Calculated properties

compound; case; functional; electron work function [eV]
C54 TiGe2; (110)-oriented surface, 8.6 Å slab; r2SCAN; 3.98